* Ti5Ru4Cu (P4/m), (101) surface, 11.1 Å film: PBEsol work function φ 3.61 eV
* (101) tetragonal Ni-Au-Zn compound NiAu₂Zn₃ surface (P4/mmm), 8.6 Å film: r2SCAN work function φ 4.37 eV
* (001) monoclinic Pt-Cu-Al compound PtCuAl₄ surface (C2/m), 14.1 Å film: r2SCAN work function φ 4.52 eV
* (110) cubic Ir-Zn-Al compound Ir₂ZnAl surface (Fm3̄m), 12.7 Å film: HSE06 work function φ 4.90 eV